Computed values

compound & space group & system & theory & remark & E_form [eV/atom] \\
\hline
orthorhombic RhSn4 & No. 68 & - & PBEsol & - & -0.3 \\
hexagonal GdCuIn & No. 189 & - & MACE-MPA-0 (machine-learned potential) & - & -0.4 \\
orthorhombic CsPdCl3 & No. 72 & - & PBEsol & - & -1.2 \\
monoclinic Ta2Te3 & No. 12 & two-dimensional (2D) nanosheet, layer number N = 1 & r2SCAN+D3(BJ) & - & -0.3 \\
CoNiAs & P-62m & - & HSE06 & doubtful: it includes the strain energy of another functional's geometry & 0.0 \\
tetragonal Pt2Co3Ru3Al8 & No. 139 & - & PET-OMat-S (machine-learned potential) & - & -0.7 \\
epsilon-Fe5Al8 & - & - & r2SCAN & - & -0.2 \\
Ag2FeSnSeS3 & Pmn21 & - & r2SCAN & not the ground state; doubtful: it includes the strain energy of another functional's geometry & -0.4 \\
triclinic In4AlGa7P6As6 & No. 1 & - & LDA & doubtful: it includes the strain energy of another functional's geometry & -0.3 \\
hexagonal TaRh3 & No. 194 & - & PBEsol & - & -0.6 \\
trigonal Ga8Se5S3 & No. 156 & - & SevenNet-0+D3(BJ) (machine-learned potential) & - & -0.6 \\
monoclinic BaBiO3 & No. 12 & - & LDA & - & -2.2 \\
monoclinic BeCuSeTe & No. 9 & - & PET-MAD-S 1.6 (machine-learned potential) & - & -0.4 \\
HfTiGa4Al6 & I-42m & - & rev-vdW-DF2 & doubtful: it includes the strain energy of another functional's geometry & -0.2 \\
orthorhombic NbCo & No. 62 & - & MACE-MPA-0 (machine-learned potential) & - & -0.1 \\
tetragonal Y4Ga2O & No. 139 & - & MACE-MPA-0 (machine-learned potential) & - & -1.2 \\